Calculated properties

* reaction Ir(MeCp)(chd)* → Ir(cyclo[CH2CHCHCHCHCH])(MeCp)* + H* on Ir(211) precovered with 7.7 CO per nm², 1.82 nm² cell, chd: 1,3-cyclohexadiene: optB88-vdW//rev-vdW-DF2 (remark: the same calculation in rev-vdW-DF2 missed its lab check on clean surfaces' barriers; any barrier to entering the layer is left out) E_TS relative to the gas-phase reactant -1.53 eV
* loss of one H atom from adsorbed H2O to the Mo(110) surface, leaving OH* and H*, at a N(CH3)2 precoverage of 4.5 per nm², 1.12 nm² cell: optB88-vdW//rev-vdW-DF2 (remark: the same calculation in rev-vdW-DF2 missed its lab check on clean surfaces' barriers; the layer rearranges into a higher form than its reference, and a lower one may exist; any barrier to entering the layer is left out) E_TS relative to the gas-phase reactant 0.09 eV
* reaction Ru(hfac)2(CO)2* → Ru(hfac)2(CO)* + CO* on Ru(0001) precovered with 0.6 hfac per nm², 1.59 nm² cell, hfac: hexafluoroacetylacetonate: r2SCAN+rVV10//rev-vdW-DF2 (remark: the same calculation in rev-vdW-DF2 missed its lab check on clean surfaces' barriers; any barrier to entering the layer is left out) E_TS relative to the gas-phase reactant -4.02 eV
* the reaction HCHO* → HCO* + H* on Rh(111) precovered with 1.9 (Cp) per nm², 1.57 nm² cell: r2SCAN+rVV10//rev-vdW-DF2 (remark: the same calculation in rev-vdW-DF2 missed its lab check on clean surfaces' barriers; any barrier to entering the layer is left out; the slab's lower magnetic state isn't used) E_TS relative to the gas-phase reactant -1.33 eV